| compound | symmetry | system | theory | remark | result |
|---|---|---|---|---|---|
| aluminum nitride | - | hydrogen interstitial paired with zinc replacing aluminum, net spin 0 μB at charge 0 and 1 μB at charge -1, in a metastable form at charge 0 | hybrid DFT (HSE06) | one charge is never the lowest (negative U) | trap level Et − Ev (-/0) 5.21 eV; trap depth Ec − Et (-/0) 0.39 eV |
| rhombohedral perovskite LAO | - | nitrogen replacing oxygen paired with calcium replacing lanthanum, in its lowest form at each charge | DD-r²SCAN | its two charges lie on unlike sites or axes; not checked against measurements | trap level Et − Ev (3+/4+) 0.84 eV |
| monoclinic HfO2 | P21/c | Ca on Hf's site next to interstitial F, net spin 1 μB at charge -2 and 0 μB at charge -3, in a metastable form at charge -3 | DD-r²SCAN | one charge is never the lowest (negative U) | trap level Et − Ev (3-/2-) 2.80 eV; trap depth Ec − Et (3-/2-) 3.78 eV |
| cubic yttria | Ia3̄ | zirconium replacing yttrium paired with germanium replacing yttrium, in its lowest form at each charge | hybrid DFT (HSE06) | not checked against measurements | trap level Et − Ev (2-/-) 5.09 eV; pressure coefficient of the energy separation from the VBM up to the (-1/-2) level 26 meV/GPa; pressure coefficient of the energy separation from the (-1/-2) level up to the CBM 3 meV/GPa |
| zinc-blende boron arsenide | - | bismuth replacing boron, in its lowest form at each charge | DFT (r2SCAN) | not checked against measurements | trap level Et − Ev (+/2+) 0.23 eV; pressure coefficient of the energy separation from the VBM up to the (+2/+1) level 0 meV/GPa; pressure coefficient of the energy separation from the (+2/+1) level up to the CBM -7 meV/GPa |
| cubic carbon | Fd3̄m | oxygen on a lattice site, net spin 1 μB at charge -1 and 0 μB at charge -2 | HISS | this method missed its lab check | trap level Et − Ev (2-/-) 5.71 eV; trap depth Ec − Et (2-/-) 0.31 eV |
| Ir atom dissolved interstitially in amorphous SrTiO₃ | - | mean over cells' lowest sites | r²SCAN+rVV10 on r²SCAN geometries | not checked against measurements; a learned potential made the glass | trap level Et − Ev (2+/3+) 1.49 eV; trap level Et − Ev (+/2+) 1.61 eV; trap level Et − Ev (-/+) 2.53 eV |
| rhombohedral molybdenum disulphide | - | silver replacing molybdenum | hybrid DFT (HSE06) | less sure for a partly filled d or f shell | trap level Et − Ev (-/0) 0.39 eV; trap depth Ec − Et (-/0) 0.91 eV |